DFT results

Within Boltzmann equation in r2SCAN+U, Ti2VO4 [Fdd2] (temperature: 900, grain: 50) is found to have a mean width of the phonons, as a share of their frequency, at 900 K by the Boltzmann equation in r2SCAN+U of 4.87 % and a share of the lattice thermal conductivity that is tunnelling between modes at 900 K by the Boltzmann equation in r2SCAN+U of 22.37 %.